Compound	Space group	Case	Method	Remark	Result	observed
monoclinic In3Al2NP4(010)	Cm, monoclinic	7.8 Å film	r2SCAN+rVV10	-	electron affinity 3.92 eV	-
CoGe	Pnma	(100) surface, 13.4 Å film	hybrid DFT (HSE06)	doubtful: the cells may be in different spin or electronic states, so their differences needn't come from the stated change	magnetization M 0.58 Bohr magnetons per atom	-
VRh3	Pm-3m	Y substituting for V, 1 in 8	r2SCAN+SOC	doubtful: it includes the strain energy of another functional's geometry	substitution energy -0.24 eV	-
rhombohedral Ge3Bi2S6	R3m, rhombohedral	Bi_{i}× defect, 33-atom cell, from the pure elements	hybrid DFT (HSE06)	doubtful: it includes the strain energy of another functional's geometry	formation energy 0.82 eV	-
ZrRh3Zn2	P-3m1	neutral Rh-on-Zn antisite (site 3 of 3), 36-atom cell, from the pure elements	DFT-LDA	doubtful: it includes the strain energy of another functional's geometry	formation energy 1.67 eV	-
monoclinic intermetallic Pd2Au2Cu(110)	C2/m, monoclinic	7.1 Å film	DFT (r2SCAN)	-	average distance from each atom to its closest neighbor 2.609 angstrom; film thickness measured between the outermost atomic centers 6.237 angstrom; minimum atomic pair distance r_min 2.557 angstrom	-
monoclinic Cd6S5Se	P2/m, monoclinic	Br_{Se} defect, 1 in 4	DFT (PBEsol)	-	DOS within ~0.4 eV of EF 0.057 states/eV per atom	-
Ni6In2BiSb	P-6m2	neutral C interstitial, 30-atom cell, from the pure elements	hybrid DFT (HSE06)	doubtful: it includes the strain energy of another functional's geometry	formation energy 0.91 eV	-
hexagonal Na3TeH	P63/mmc, hexagonal	-	RS-DDH	-	computed width of the largest electronic gap close to EF 3.826 eV; computed gap between the highest occupied and lowest unoccupied levels 3.826 eV	-
orthorhombic strontium magnesium zinc germanide (SrMgZnGe2)	F222, orthorhombic	-	hybrid DFT (HSE06)	-	DOS within ~0.4 eV of EF 0.221 states/eV per atom	-
wurtzite MgSe	-	Bi_{Se} defect, 1 in 36	r2SCAN0	doubtful	computed width of the largest electronic gap close to EF 1.660 eV; computed gap between the highest occupied and lowest unoccupied levels 1.660 eV	undoped MgSe (zinc blende, F-43m): band gap 4.05 eV (300 K)
rhombohedral intermetallic PtCu3Al3	R3m, rhombohedral	Hg_{Al} defect (next to 9 Al and 3 Pt), 1 in 12	r2SCAN+SOC	-	DOS within ~0.4 eV of EF 0.334 states/eV per atom	-
ruthenium nickel silicide (RuNiSi)	-	slab cut parallel to the (001) plane, about 10 Å thick (on the ordered crystal's own axes), with Ir for the outermost Ni	DFT (PBEsol)	-	workfunction 4.95 eV	-
monoclinic magnesium cadmium tin oxide (Mg2CdSn3O6)	Cm, monoclinic	V_{Mg}× defect (site 2 of 2), 48-atom cell	rev-vdW-DF2	-	computed width of the largest electronic gap close to EF 1.399 eV; computed gap between the highest occupied and lowest unoccupied levels 0.000 eV	-
Ba3Sr2CaPd3Ag3	C2	-	DFT-LDA	doubtful: it includes the strain energy of another functional's geometry	ΔHf -0.38 eV/atom	-
Zr4TiCrN6	P3m1	C substituting for N (site 3 of 6), 1 in 24	DFT (PBEsol)	-	DOS within ~0.4 eV of EF 0.322 states/eV per atom; degree of spin polarisation around EF -10.10 %; net spin magnetisation per cell 7.928 μB; largest local magnetic moment (spin contribution) 1.869 μB	-
orthorhombic intermetallic CoNi3Cu4	Fmm2, orthorhombic	-	EAM (force field)	-	compression modulus 131 GPa	-
tetragonal K5AuO2Te	P4/mmm, tetragonal	-	OFR2	-	mh* (harmonic average over directions) 1.966 m0	-
monoclinic nickel molybdenum aluminum boride (Ni3MoAl2B4)	Cm, monoclinic	-	DFT (r2SCAN)	-	atomic volume 9.8 Å3/atom	-
rhombohedral manganese platinum antimonide (MnPt3Sb8)	R-3, rhombohedral	-	DFT (PBEsol)	not the ground state; without LO-TO splitting	maximum zone-center phonon frequency (no LO-TO splitting) 242 cm⁻¹	-
rhombohedral Cs6BiSbTe6	R3m, rhombohedral	-	DFT (r2SCAN)	-	ΔHf -0.96 eV/atom	-
monoclinic I	C2, monoclinic	V_{I}× defect (site 1 of 4), 24-atom cell, from the pure elements	r2SCAN+D3(BJ)	-	formation energy 1.33 eV	-
hexagonal intermetallic Au3Ag2Bi3	P63/mcm, hexagonal	Zn_{Ag} defect, 1 in 8	hybrid DFT (HSE06)	-	substitution energy -0.03 eV	-
monoclinic intermetallic V3Co7(100)	C2/m, monoclinic	12.4 Å film	r2SCAN+rVV10	doubtful	DOS within ~0.2 eV of EF 0.682 states/eV per atom; degree of spin polarisation around EF -54.44 %; largest local magnetic moment (spin contribution) 1.861 μB	-